DFT results

ωB97M-V/C-PCM//B3LYP-D4 gives Ge-H bond cleavage in Ge(SiH3)F2-H (SiGe cluster model) by aqueous HF2⁻ (3 further explicit waters, etchant at 1 mol/L, associative path) (remark: this method missed its lab check) a ΔG of the reactant complex vs. separated reactants (25 °C) of 8.1 kJ/mol, a G_rel of the 1st intermediate (adduct, T = 25 °C, referenced to separated reactants) of 7.3 kJ/mol, a G(INT2, adduct) − G(separated reactants) at 25 °C of 64.4 kJ/mol, a Gibbs energy of the third transition state relative to the separated reactants (Ge-H breaks and H transfer, 25 °C) of 102.5 kJ/mol and a ΔG of the product complex vs. separated reactants (25 °C) of -32.3 kJ/mol.
PBE0-D3(BJ)/SMD//B3LYP-D4 gives the wet-etch step in which HF and H3O⁺ in water jointly break the Si-N bond of the SiCN cluster model Si(NH2)3-N(CH3)SiH3 (3 further explicit waters, etchant at 1 mol/L, its parts already together, associative path) (remark: this method missed its lab check) a ΔG of the reactant complex vs. separated reactants (25 °C) of -48.6 kJ/mol, a Gibbs free energy of the first transition state (Si-F bond formation) relative to the separated reactants at 25 °C of -20.9 kJ/mol, a G_rel of the 1st intermediate (adduct, T = 25 °C, referenced to separated reactants) of -102.0 kJ/mol, a Gibbs energy of the Si–O bond-forming transition state (TS2) at 25 °C measured from the reactants at infinite separation of -66.9 kJ/mol, a G(INT2, adduct) − G(separated reactants) at 25 °C of -80.8 kJ/mol and a TS3 Gibbs energy vs. free reactants (2 H transfers, 25 °C) of -74.3 kJ/mol.
LC-ωPBE-D3(BJ)/SMD//B3LYP-D4 predicts that the aqueous cleavage of the In-O bond of In(OH)2(H2O)-OZn(OH)(H2O)2 (a cluster model of an oxide of In, Ga, Zn or Sn, such as IGZO or ITO) by HCl (3 further explicit waters, etchant at 1 mol/L, its parts already together, a path on which the metal first binds the new group) (remark: this method missed its lab check; includes the metal's uptake of water; the metal may hold too few waters; forms with a further bridge, which can be much lower, were left out) has a ΔG of the reactant complex vs. separated reactants (25 °C) of -57.6 kJ/mol, a Gibbs free energy of the first transition state (In-Cl bond formation) relative to the separated reactants at 25 °C of -44.2 kJ/mol, a ΔG for forming the first intermediate, with the bond unbroken and a new non-water ligand on the metal, from the separate reactants at 25 °C of -74.3 kJ/mol, a G(TS2) − G(separated reactants) for H transfer at 25 °C of -51.8 kJ/mol, a Gibbs energy of the 2nd intermediate with respect to the infinitely separated reactants at 25 °C (bond retained, new group other than water coordinated to the metal) of -51.0 kJ/mol and a ΔG(separated reactants → In-O cleavage TS3) at 25 °C of -47.0 kJ/mol.
PBE0-D3(BJ)/SMD//B3LYP-D4 gives Si-Ge bond breaking by OH⁻(aq) in SiGe modeled as a SiH2(OH)-Ge(GeH3)3 cluster (3 further explicit waters, etchant at 1 mol/L, associative path) (remark: this method missed its lab check) a ΔG of the reactant complex vs. separated reactants (25 °C) of -14.0 kJ/mol, a Gibbs free energy of the first transition state (Si-O bond formation) relative to the separated reactants at 25 °C of 45.3 kJ/mol, a G_rel of the 1st intermediate (adduct, T = 25 °C, referenced to separated reactants) of 16.1 kJ/mol, a ΔG of TS2 vs. separated reactants (Si–Ge cleavage, 25 °C) of 21.5 kJ/mol, a Gibbs free energy of the second intermediate (bond cleaved, new group on the central atom) relative to the separated reactants at 25 °C of -45.5 kJ/mol and a Gibbs free energy of TS3 (H transfer) relative to the separated reactants at 25 °C of -17.7 kJ/mol.